formula  symmetry  case  functional  remark  result
Hf2Al  I4/mcm  Si substituting for Al, 12.5% Si  mBEEF  -  electronic DOS in a window of about ±0.4 eV centered on the Fermi energy 0.962 states/eV per atom
ordered Ag3In0.5Al0.5  No. 148  neutral In vacancy, cell size N_atoms = 32  r2SCAN+SOC  -  electronic DOS in a window of about ±0.4 eV centered on the Fermi energy 0.294 states/eV per atom
TaNbC  No. 156  -  HSE  -  electronic DOS in a window of about ±0.4 eV centered on the Fermi energy 0.224 states/eV per atom
Ba6Ru2N6O  No. 148  -  r2SCAN+D3(BJ)  -  electronic DOS in a window of about ±0.4 eV centered on the Fermi energy 0.358 states/eV per atom; spin polarization P close to the Fermi level 48.51 %; highest spin magnetic moment among all atomic sites 0.607 μB
Ge2Si3C3  No. 6  In at the Ge position (site 2 of 2), 1 in every 8 substituted  HSE  -  electronic DOS in a window of about ±0.4 eV centered on the Fermi energy 0.103 states/eV per atom
HfRh2Zn  No. 225  Pt at the Rh position, 1 in every 16 substituted  optPBE-vdW  -  electronic DOS in a window of about ±0.4 eV centered on the Fermi energy 0.378 states/eV per atom
Ca2Ir2Al3  No. 12  neutral Ca vacancy, cell size N_atoms = 28  r²SCAN  -  electronic DOS in a window of about ±0.4 eV centered on the Fermi energy 0.453 states/eV per atom
Ba2F5  No. 72  Se at the F position (site 2 of 3), 1 in every 20 substituted  vdW-DF2  doubtful: the average over energy may be far from the value at the Fermi level itself, and can even change the other way  electronic DOS in a window of about ±0.4 eV centered on the Fermi energy 0.101 states/eV per atom
Ca2Pt3CuGa4  No. 115  -  r2SCAN+D3(BJ)-ATM  -  electronic DOS in a window of about ±0.4 eV centered on the Fermi energy 0.446 states/eV per atom
CoPt  No. 160  Ni at the Co position (site 3 of 4), 6.25% Ni substitution  r²SCAN  -  electronic DOS in a window of about ±0.4 eV centered on the Fermi energy 0.960 states/eV per atom; spin polarization P close to the Fermi level -50.87 %; highest spin magnetic moment among all atomic sites 2.078 μB
Pt2CuAl  No. 123  Sn at the Cu position, 1 in every 8 substituted  r²SCAN  -  electronic DOS in a window of about ±0.4 eV centered on the Fermi energy 0.223 states/eV per atom
Pd3Al  No. 127  neutral Pd vacancy (site 2 of 3), cell size N_atoms = 32  r²SCAN  -  electronic DOS in a window of about ±0.4 eV centered on the Fermi energy 0.503 states/eV per atom
ordered LaIn0.2Al0.8  No. 123  Pb at the Al position (site 2 of 2), 1 in every 16 substituted  rMS-RPBEl  -  electronic DOS in a window of about ±0.4 eV centered on the Fermi energy 0.530 states/eV per atom
WCr  Pm-3m  V substituting for W, 12.5% V  HSE  -  electronic DOS in a window of about ±0.4 eV centered on the Fermi energy 0.366 states/eV per atom
Ti5In2  No. 12  neutral H interstitial, cell size N_atoms = 28  vdW-DF3-opt2  -  electronic DOS in a window of about ±0.4 eV centered on the Fermi energy 1.118 states/eV per atom
Ta2Co  No. 140  Cd at the Ta position, 1 in every 16 substituted  HSE  -  electronic DOS in a window of about ±0.4 eV centered on the Fermi energy 0.624 states/eV per atom
RhNiAuIn  No. 216  neutral Ni vacancy, cell size N_atoms = 32  GGA-PBEsol  -  electronic DOS in a window of about ±0.4 eV centered on the Fermi energy 0.649 states/eV per atom
LaPdSi  No. 194  Sn at the Si position, 1 in every 8 substituted  optPBE-vdW  -  electronic DOS in a window of about ±0.4 eV centered on the Fermi energy 0.804 states/eV per atom
WGe2  No. 139  Ag at the W position, 1 in every 9 substituted  GGA-PBEsol  -  electronic DOS in a window of about ±0.4 eV centered on the Fermi energy 0.248 states/eV per atom
Ti4AgAl5  No. 123  neutral Al vacancy (site 1 of 3), cell size N_atoms = 40  r²SCAN  -  electronic DOS in a window of about ±0.4 eV centered on the Fermi energy 0.663 states/eV per atom
Hf5Te4  No. 87  Se at the Te position, 1 in every 12 substituted  GGA-PBEsol  -  electronic DOS in a window of about ±0.4 eV centered on the Fermi energy 0.549 states/eV per atom
V6Ge2P  No. 157  neutral O interstitial, cell size N_atoms = 27  HSE  -  electronic DOS in a window of about ±0.4 eV centered on the Fermi energy 0.506 states/eV per atom
AuSb2F12  P-1  neutral F vacancy (site 2 of 6), 30-atom cell  HSE06+D3(BJ)  doubtful: a label or description may not fit the structure that was computed  electronic DOS in a window of about ±0.4 eV centered on the Fermi energy 0.183 states/eV per atom
YCo2Si2  No. 139  neutral Co vacancy, cell size N_atoms = 25  GGA-PBEsol  -  electronic DOS in a window of about ±0.4 eV centered on the Fermi energy 0.569 states/eV per atom